## TmNbSi [P4/nmm], (001) surface
DFT (r2SCAN) results
work function: 2.50 eV

## W2Ni3Si Laves phase
DFT (r2SCAN) results
formation energy: -0.30 eV per atom

## orthorhombic ScInN2 [Pmma]
DFT (r2SCAN) results
shear modulus: 63 GPa
Young's modulus: 167 GPa

## tetragonal MnCd4In8Sn3As16 [I-4m2]
r2SCAN+rVV10 results
volume: 27.6 Å³ per atom